At the PBEsol ΔSCF on r2SCAN+rVV10 geometries level, a surface Ta atom (bonded to 10 Ta, and to 2 C and Pt of the adsorbate; 0.1 Å above the adsorbate-free surface's top heavy atom; one of 2 alike) beside reacted Pt(MeCp)Me3 (split into C8H13Pt (on Ta) and CH3 (on Ta)) on bare Ta(110) slab (coverage 0.81 × 10¹⁴ cm⁻²) (remark: its lab check passed, but had no case like this; other products may be lower) shows a core-level Ta 4f7/2 binding energy (from the Fermi level, calibrated to one measured line) of 22.14 eV and a core-level Ta 4f7/2 binding-energy shift (relative to the substrate's own line) of 0.57 eV.

At the r2SCAN ΔSCF on r2SCAN+rVV10 geometries level, a Ta atom (bonded to 5 Cl, and to O of the surface) of intact adsorbed TaCl5 on bare m-ZrO2(-111) surface (coverage 0.75 × 10¹⁴ cm⁻²) (remark: its lab check passed, but had no case like this; its calibration, in a metal, may not carry over; less sure for a transition metal in a compound) shows a core-level Ta 4f7/2 binding energy (from the vacuum level of the adsorbate-free surface, calibrated to one measured line) of 31.94 eV.

At the PBEsol ΔSCF on r2SCAN+rVV10 geometries level, a Ta atom (in C8H20N2OTa; bonded to 2 N and O, and to 3 O of the surface) of the adsorbed product of the step O-Ta(NtBu)(NEt2)2* + H2O → O-Ta(NtBu)(NEt2)(OH)* + HNEt2 (earlier: Ta(NtBu)(NEt2)3 binds at O-H and loses NEt2 as HNEt2) on OH-terminated amorphous InGaZnO4 (6.9 OH nm⁻²) (coverage 0.86 × 10¹⁴ cm⁻²) (remark: its lab check passed, but had no case like this; one small patch, and a learned potential made the glass; the surface is metastable, as it has a lower form; its calibration, in a metal, may not carry over; the product may have lower forms; less sure for a transition metal in a compound) shows a core-level Ta 4f7/2 binding energy (from the vacuum level of the adsorbate-free surface, calibrated to one measured line) of 28.50 eV.

According to PBEsol ΔSCF on r2SCAN+rVV10 geometries, a Ta atom (in a molecule with no bond to the surface; bonded to 5 N) of intact adsorbed Ta(NMe2)5 on (101) face of alpha-cristobalite SiO2 carrying 4.9 hydroxyls per square nanometre as single silanols (coverage 0.61 × 10¹⁴ cm⁻²) (remark: its lab check passed, but had no case like this; its calibration, in a metal, may not carry over; at best metastable, as a reacted form is lower; less sure for a transition metal in a compound) has a core-level Ta 4f7/2 binding energy (from the vacuum level of the adsorbate-free surface, calibrated to one measured line) of 28.91 eV.

At the r2SCAN ΔSCF on r2SCAN+rVV10 geometries level, a surface Ta atom (bonded to 3 N, and to N of the adsorbate; 0.1 Å above the adsorbate-free surface's top heavy atom) beside reacted SiMe2(NMe2)2 (split into C4H12NSi (on Ta) and C2H6N (on Ta)) on bare θ-TaN(0001), ending in Ta (coverage 1.12 × 10¹⁴ cm⁻²) (remark: its lab check passed, but had no case like this; the surface is metastable, as it has a lower form; its calibration, in a metal, may not carry over; other products may be lower) shows a core-level Ta 4f7/2 binding energy (from the Fermi level, calibrated to one measured line) of 22.73 eV.